DFT results

- gaseous Hf(NH2)Cp2Cl: ωB97X-D3(BJ) electric dipole magnitude 3.68 D
- gaseous WHEt5, name: pentaethylhydridotungsten: ωB97M-V without VV10//ωB97X-D3(BJ) permanent dipole moment (PDM) 1.13 D
- gaseous Hf(OSi(OH)(OSiH3)2)(MeCp)2(CH3): ωB97X-D3(BJ) electric dipole magnitude 1.60 D
- gaseous Co(phen)(acac)2, from the crystal with space group Pbcn, 4 formula units per primitive cell: rev-vdW-DF2 magnitude of the molecular dipole 3.82 D, mean Co–O bond distance 2.024 Å, mean Co–N bond distance 2.081 Å
- gaseous CoCp(NMe3), name: (cyclopentadienyl)(trimethylamine)cobalt: ωB97M-V without VV10//ωB97X-D3(BJ) permanent dipole moment (PDM) 5.71 D
- gaseous Ta(iPr-amd)(C5Me5)(NtBu), from the crystalline phase in P212121 with Z_prim = 4: rev-vdW-DF2 magnitude of the molecular dipole 2.62 D, mean Ta–N bond distance 2.066 Å, mean Ta–C bond distance 2.453 Å
- gaseous Fe(C10H14N)2 (C10H14N has SMILES c1cc[c-](CN2CCCC2)c1), from the crystal with space group Pbcn, 4 formula units per primitive cell: rev-vdW-DF2 magnitude of the molecular dipole 0.60 D, mean Fe–C bond distance 2.033 Å
- gaseous TaBrF4: ωB97X-D3(BJ) electric dipole magnitude 0.88 D